compound & case & theory & remark & electric quadrupole coupling constant C_Q of the O-17 nucleus [MHz] \\
\hline
underdense amorphous InGaZnO4 of density 5.53 g/cm³ & O atom (bonded to 1 In and 2 Zn at 1.89 to 2.13 Å), pristine, quenched model 8 & HSE06 on r²SCAN geometries & such values missed their lab check; a learned potential made the glass; the sign means little, as η is near 1 & 5.06 \\